According to transition-state theory on RPBE//r²SCAN+rVV10, the etch step (*O)2(*SiCl)SiCl + HCl(g) → (*O)(*SiCl)SiCl2 + *OH (HCl breaking the Si-O back bond; O inserted in two of its back bonds) on silicon (100) surface in the 2×1 reconstruction with one chlorine atom at each end of every dimer (cell area 1.18 nm²) (remark: r2SCAN+rVV10 missed its lab check on barriers) has a decadic logarithm of the barrier-crossing frequency per vacant site in s⁻¹ from the gas at 1 Torr and 25 °C of -30.4, a decadic logarithm of the barrier-crossing frequency per vacant site in s⁻¹ from the gas at 1 Torr and 250 °C of -16.3 and a decadic logarithm of the barrier-crossing frequency per vacant site in s⁻¹ from the gas at 1 Torr and 600 °C of -8.6.